Relaxed structures from a DFT study of the gas-phase abstraction Nb(N(CH3)2)5 + H → Nb(CH3NCH2)(N(CH3)2)4 + H2

They can include metastable forms and fragments. Learned potentials proposed many of the starting structures.

The reactants' complex (10 C, 31 H, 5 N and 1 Nb atoms, doublet), relaxed in ωB97X-D3(BJ):
47
pbc="F F F"
Nb 0.185 -0.1 0.132
C -0.508 -3.188 -0.394
H -1.048 -3.106 0.559
H 0.285 -3.955 -0.268
H -1.203 -3.579 -1.167
N 0.038 -1.908 -0.772
C 0.678 -1.982 -2.075
H 1.163 -1.03 -2.34
H 1.46 -2.766 -2.107
H -0.055 -2.214 -2.874
C 2.921 -1.593 0.32
H 3.686 -1.523 -0.48
H 3.459 -1.814 1.262
H 2.26 -2.439 0.101
N 2.158 -0.364 0.437
C 3.026 0.726 0.854
H 3.501 0.513 1.832
H 3.844 0.884 0.122
H 2.46 1.662 0.947
C -2.836 -0.831 -0.929
H -2.222 -0.896 -1.836
H -3.801 -0.34 -1.153
H -3.059 -1.858 -0.588
N -2.124 -0.123 0.106
C -2.963 0.23 1.224
H -3.606 -0.617 1.525
H -2.344 0.541 2.072
H -3.631 1.064 0.932
C 1.093 1.637 -2.075
H 1.028 1.388 -3.154
H 1.986 1.138 -1.673
H 1.254 2.73 -1.999
N -0.111 1.229 -1.361
C -1.26 1.916 -1.905
H -2.155 1.742 -1.295
H -1.088 3.011 -1.938
H -1.482 1.596 -2.944
C 0.42 0.817 3.056
H -0.478 0.726 3.702
H 1.079 1.577 3.521
H 0.945 -0.149 3.074
N 0.085 1.185 1.697
C -0.483 2.516 1.638
H -1.403 2.613 2.253
H 0.234 3.268 2.026
H -0.734 2.789 0.605
H -0.654 -1.126 1.33
